Simulation summary

HgMgI₂, (11-20) film, thickness: approx. 8 Å, indexing: ordered cell by HSE06+D3(BJ) -> theoretical smallest direct gap 2.481 eV
TiHf₂O₆ (space group P4₂/mnm, No. 136), (001) facet, film thickness 14.0 Å by HISS -> theoretical smallest direct gap 4.656 eV
Ba4PBiO (space group I4mm) by HISS+SOC -> theoretical smallest direct gap 0.862 eV, hole mass (harmonic mean over directions) 0.268 m_e
Ag2HfCl6 (space group P-31m), sheet, 1 layer by optB88-vdW -> theoretical smallest direct gap 2.799 eV
Ga₃NP₂ (space group Imm2, No. 44), (010) facet, film thickness 10.9 Å by r2SCAN meta-GGA -> theoretical smallest direct gap 0.739 eV
TlLaSSe (space group R3m, No. 160), (112̄0) facet, film thickness 4.3 Å by rMS-RPBEl -> theoretical smallest direct gap 2.805 eV
GaNaK₂As₂, (010) film, around 7 Å in thickness by HSE06 hybrid DFT -> theoretical smallest direct gap 1.266 eV
RbBeCl3 (space group Cmc21), (010) surface, 20.6 Å film by HSE12s -> theoretical smallest direct gap 6.484 eV
La₄N₂SSe₂ (space group C2/m, No. 12) by OFR2 -> theoretical smallest direct gap 0.989 eV
AlSiP₃ (space group Pnma, No. 62), (001) facet, film thickness 12.1 Å by r2SCAN+D3(BJ) -> theoretical smallest direct gap 0.902 eV
Zn₄HgS₃Te₂ (space group R3m, No. 160), (112̄0) facet, film thickness 8.1 Å by HSE12 -> theoretical smallest direct gap 2.628 eV
Ga₄BNP₄ (space group Cm, No. 8), (010) facet, film thickness 5.4 Å by r2SCAN+D3(BJ)-ATM -> theoretical smallest direct gap 0.845 eV